{"formula": "ZrAu2", "sg": "P6/mmm", "xc": "r2SCAN", "states at Fermi level with spin-orbit coupling [per eV per atom]": 0.54}
{"formula": "cubic Ir4Pr3Ge13", "sg": "Pm-3n, #223", "xc": "r2SCAN", "states at Fermi level with spin-orbit coupling [per eV per atom]": 0.37}